Simulation summary

formula, symmetry, system, theory, remark, result
intermetallic Ni2Al3, P-3m1, "Hf diffusion via vacancies, initial Hf substitution on the Ni sublattice with an Ni vacancy, most stable pair places Hf on an Al site, chemical-potential bounds set by the pure elements or zero vacancy formation energy, no other compounds considered", RPBE on r²SCAN geometries, the same calculation in r2SCAN missed its lab check; may not be converged with the cell's size; an upper bound; diffusion in real samples may be far faster, "E_a for diffusion, equilibrium c_v, Ni-rich 2.49 eV; E_a for diffusion, equilibrium c_v, Al-rich 1.01 eV"
Ti2N, P42/mnm, "K migration by the vacancy mechanism, on Ti's site, paired with a vacancy of Ti, rich limits set by the pure elements or spontaneous vacancies, ignoring other compounds", r²SCAN, this method missed its lab check; diffusion in real samples may be far faster, "E_a for diffusion, equilibrium c_v, Ti-rich 5.47 eV; E_a for diffusion, equilibrium c_v, N-rich 3.27 eV"